Calculated properties

[r²SCAN] Cd5S2Se3 (I-4m2): lattice parameter a = 4.270 Å, unit-cell edge length c = 30.07 Å
[r²SCAN] Y2Co3ZnGe4 (C222): lattice parameter a = 5.740 Å, unit-cell edge length b = 5.741 Å, unit-cell edge length c = 9.872 Å
[r²SCAN] Zr6TiBi2 (P-62m), Hf at the Zr position (HfZr) (14-fold site), with 5.56% hafnium: lattice parameter a = 7.834 Å, unit-cell edge length c = 3.927 Å, doped-site bond distance d_avg, averaged over the 2 nearest neighbours = 2.725 Å, relative variation of the volume per atom = -0.169 %
[r²SCAN] Sr2RhNi3Sb4 (C222), Cu at the Ni position (CuNi) (4-fold site), site fraction 1/9 (remark: doubtful: the k-mesh, or the interpolation on it, may be too coarse): lattice parameter a = 6.423 Å, unit-cell edge length b = 6.440 Å
[PBEsol] Au5Ag2Al (Pbam): lattice parameter a = 5.604 Å, unit-cell edge length b = 11.18 Å, unit-cell edge length c = 4.253 Å, mass density = 15.30 g/cc, mean nearest-neighbour (NN) spacing = 2.710 Å, minimum atomic pair distance r_min = 2.651 Å
[HSE06] wurtsalt ZnZrN2, Si at the N position (SiN) (6-fold site), site fraction 1/18: lattice parameter a = 3.317 Å, unit-cell edge length c = 5.288 Å, doped-site bond distance d_avg, averaged over the 6 nearest neighbours = 2.514 Å, relative variation of the volume per atom = 2.903 %
[PBEsol] YIr3B2 (P6/mmm), N at the B position (NB), site fraction 1/12: lattice parameter a = 5.460 Å, unit-cell edge length c = 3.105 Å, doped-site bond distance d_avg, averaged over the 6 nearest neighbours = 2.280 Å, relative variation of the volume per atom = 0.668 %
[r²SCAN+D3(BJ)] TaMo3Se8 (Pmm2), P at the Se position (PSe) (site 3 of 4), site fraction 1/16: lattice parameter a = 3.346 Å, unit-cell edge length b = 12.72 Å, unit-cell edge length c = 5.797 Å, doped-site bond distance d_avg, averaged over the 3 nearest neighbours = 2.397 Å, relative variation of the volume per atom = -1.168 %
[PBEsol] La6Co2N (C2/m): lattice parameter a = 14.80 Å, unit-cell edge length b = 3.860 Å, unit-cell edge length c = 8.964 Å, mass density = 6.477 g/cc, mean nearest-neighbour (NN) spacing = 2.517 Å, β (conventional cell) = 104.9 degrees
[r²SCAN] Cs2FeNiC6N6 (Fm-3m): lattice parameter a = 10.21 Å
[r²SCAN] Cr2CoB2 (P4/mbm): lattice parameter a = 5.484 Å, unit-cell edge length c = 2.975 Å
[PBEsol] Sn3Sb4 (P-43m): lattice parameter a = 6.165 Å
[r²SCAN] Bi2Se2Te, S at the Se position (SSe) (6-fold site) in a sheet, site fraction 1/14: lattice parameter a = 4.232 Å, distance between the outermost atomic planes = 7.120 Å, doped-site bond distance d_avg, averaged over the 6 nearest neighbours = 3.049 Å, ΔA_atom/A_atom = -0.311 %
[r²SCAN] La6PtSe5 (C2/m): lattice parameter a = 7.513 Å, unit-cell edge length b = 12.96 Å, unit-cell edge length c = 7.491 Å
[r²SCAN] Ti5Cu (Cmmm), Ni at the Cu position (NiCu), site fraction 1/6: lattice parameter a = 3.984 Å, unit-cell edge length b = 12.04 Å, unit-cell edge length c = 4.034 Å, doped-site bond distance d_avg, averaged over the 12 nearest neighbours = 2.792 Å, relative variation of the volume per atom = -0.245 %
[r²SCAN] CuO (P42/mmc), Mo substituting for Cu, 1 in 16: lattice parameter a = 2.895 Å, unit-cell edge length c = 5.221 Å, doped-site bond distance d_avg, averaged over the 4 nearest neighbours = 1.981 Å, relative variation of the volume per atom = 1.943 %